Computed values

cubic Al (space group Fm-3m), in uniaxial strain normal to (100), lateral lattice held
functional: r2SCAN meta-GGA
remark: past the first instability in r2SCAN
stiffness of the softest long-wavelength acoustic mode at a tensile strain of 24%: -1.0 GPa

cubic Au (space group Fm-3m), in shear on (110) along [001], other stresses relaxed
functional: r2SCAN meta-GGA
remark: past the first instability in r2SCAN
minimum eigenvalue of the acoustic tensor at 10.5% shear strain: -3.7 GPa
minimum eigenvalue of the acoustic tensor at 12.2% shear strain: -4.5 GPa

hexagonal AlN (space group P6_3mc), wurtzite structure, in biaxial tension in (11-20), equal strains in the plane, free along its normal
functional: r2SCAN meta-GGA
effective elastic constant of the slowest sound wave at a biaxial strain of 14%: 39.3 GPa

cubic TiN (space group Fm-3m), under a constant hydrostatic pressure of 8 GPa, in tension along [111], other stresses relaxed, stress and strain counted from the hydrostatic state
functional: r2SCAN meta-GGA
stiffness of the softest long-wavelength acoustic mode at a tensile strain of 15%: 72.8 GPa
stiffness of the softest long-wavelength acoustic mode at a tensile strain of 17.5%: 44.1 GPa

Ga2O3 (space group C2/m), β-gallia-type structure, axes b < c < a, β = 104°, in hydrostatic tension
functional: r2SCAN meta-GGA
remark: past the first instability in r2SCAN
stiffness of the softest long-wavelength acoustic mode at 4% mean linear strain: -10.4 GPa
stiffness of the softest long-wavelength acoustic mode at 4.5% mean linear strain: -4.9 GPa

WSi2 (space group I4/mmm), C11b structure, in compression along [001], other stresses relaxed
functional: r2SCAN meta-GGA
smallest eigenvalue ρv² of the acoustic tensor under 12% compressive strain: 148.9 GPa
smallest eigenvalue ρv² of the acoustic tensor under 16% compressive strain: 70.8 GPa

NiAl (space group Pm-3m), under a constant hydrostatic pressure of 8 GPa, in tension along [111], other stresses relaxed, stress and strain counted from the hydrostatic state
functional: r2SCAN meta-GGA
stiffness of the softest long-wavelength acoustic mode at a tensile strain of 12.5%: 21.8 GPa

Ir (space group Fm-3m), in compression along [100], other stresses relaxed
functional: r2SCAN meta-GGA
smallest eigenvalue ρv² of the acoustic tensor under 8% compressive strain: 142.7 GPa

hexagonal Si3N4 (space group P6_3/m), β-Si3N4-type structure, in tension along [2-1-10], other stresses relaxed
functional: r2SCAN meta-GGA
stiffness of the softest long-wavelength acoustic mode at a tensile strain of 20%: 55.9 GPa

Al2O3 (space group R-3c), corundum-type structure, in tension along [10-10], other stresses relaxed
functional: r2SCAN meta-GGA
stiffness of the softest long-wavelength acoustic mode at a tensile strain of 10%: 33.8 GPa

monoclinic HfO2 (space group P2_1/c), baddeleyite structure, axes a < b < c, β = 100°, in tension along [10-1], other stresses relaxed
functional: r2SCAN meta-GGA
stiffness of the softest long-wavelength acoustic mode at a tensile strain of 10%: 27.6 GPa

rhombohedral LiNbO3 (space group R3c), LiNbO3-type structure, in tension along [10-11], other stresses relaxed
functional: r2SCAN meta-GGA
remark: past the first instability in r2SCAN
stiffness of the softest long-wavelength acoustic mode at a tensile strain of 9.4%: -7.9 GPa

hexagonal TaN (space group P-6m2), WC-type structure, in tension along [0001], other stresses relaxed
functional: r2SCAN meta-GGA
remark: past the first instability in r2SCAN
stiffness of the softest long-wavelength acoustic mode at a tensile strain of 17.5%: 43.0 GPa
stiffness of the softest long-wavelength acoustic mode at a tensile strain of 27.5%: -44.0 GPa

BN (space group F-43m), in shear on (111) along [1-10], other stresses relaxed
functional: r2SCAN meta-GGA
minimum eigenvalue of the acoustic tensor at 28% shear strain: 80.2 GPa

cubic W (space group Im-3m), in uniaxial strain normal to (100), lateral lattice held
functional: r2SCAN meta-GGA
remark: past the first instability in r2SCAN
stiffness of the softest long-wavelength acoustic mode at a tensile strain of 18%: 17.7 GPa
stiffness of the softest long-wavelength acoustic mode at a tensile strain of 21%: -4.9 GPa
stiffness of the softest long-wavelength acoustic mode at a tensile strain of 24%: -32.8 GPa

cubic Ta (space group Im-3m), in tension along [221], other stresses relaxed
functional: r2SCAN meta-GGA
stiffness of the softest long-wavelength acoustic mode at a tensile strain of 17.5%: 12.3 GPa
stiffness of the softest long-wavelength acoustic mode at a tensile strain of 20%: 3.5 GPa

trigonal SiO2 (space group P3_121), α-quartz structure, in uniaxial strain normal to (0001), lateral lattice held
functional: r2SCAN meta-GGA
stiffness of the softest long-wavelength acoustic mode at a tensile strain of 39%: 46.9 GPa

hexagonal GaN (space group P6_3mc), wurtzite structure, under a constant hydrostatic pressure of 8 GPa, in tension along [0001], other stresses relaxed, stress and strain counted from the hydrostatic state
functional: r2SCAN meta-GGA
stiffness of the softest long-wavelength acoustic mode at a tensile strain of 15%: 49.7 GPa

cubic RuAl (space group Pm-3m), in shear on (110) along [001], other stresses relaxed
functional: r2SCAN meta-GGA
remark: run without spin, though a magnetic state lies lower at the highest stress
minimum eigenvalue of the acoustic tensor at 14% shear strain: 57.6 GPa
minimum eigenvalue of the acoustic tensor at 17.5% shear strain: 39.3 GPa

Ge (space group Fd-3m), under a constant hydrostatic pressure of 8 GPa, in tension along [100], other stresses relaxed, stress and strain counted from the hydrostatic state
functional: r2SCAN meta-GGA
stiffness of the softest long-wavelength acoustic mode at a tensile strain of 15%: 12.0 GPa
stiffness of the softest long-wavelength acoustic mode at a tensile strain of 20%: 3.7 GPa

hexagonal Ru (space group P6_3/mmc), under a constant hydrostatic pressure of 8 GPa, in shear on (0001) along [1-100], other stresses relaxed, stress and strain counted from the hydrostatic state
functional: r2SCAN meta-GGA
minimum eigenvalue of the acoustic tensor at 12.2% shear strain: 31.0 GPa

hexagonal SiC (space group P6_3mc), 4H polytype, in uniaxial strain normal to (0001), lateral lattice held
functional: r2SCAN meta-GGA
stiffness of the softest long-wavelength acoustic mode at a tensile strain of 12%: 113.4 GPa

TiSi2 (space group Fddd), C54 structure, axes b < a < c, in shear on (001) along [110], other stresses relaxed
functional: r2SCAN meta-GGA
minimum eigenvalue of the acoustic tensor at 21% shear strain: 26.3 GPa

InP (space group F-43m), in hydrostatic tension
functional: r2SCAN meta-GGA
stiffness of the softest long-wavelength acoustic mode at 12% mean linear strain: 16.1 GPa